Computed values

clean W(110), surface W atom (bonded to 10 W, and to Cl and Ti of the adsorbate; 0.1 Å above the adsorbate-free surface's top heavy atom; one of 2 alike) beside the adsorbed product of the step TiCl3* → TiCl2* + Cl* (earlier: TiCl4 dissociates at its bond to Cl), coverage = 0.88/nm2; RPBE ΔSCF on r2SCAN+rVV10 geometries (remark: its lab check passed, but had no case like this; the product may have lower forms); W 4f7/2 core-level binding energy (CLBE, Fermi-level reference, aligned to one measured peak): 31.34 eV; W 4f7/2 binding energy shift relative to the substrate peak: -0.05 eV